Calculated properties

formula, symmetry, case, theory, distance from B to C (the 4 nearest C) [Å], stretching force constant between B and C (the 4 nearest C) [eV/Å²]
4H-SiC, P63mc, "B on Si's site, 4H polytype, hexagonal (h) Si site, charge -1", PBEsol, 1.76, 3.2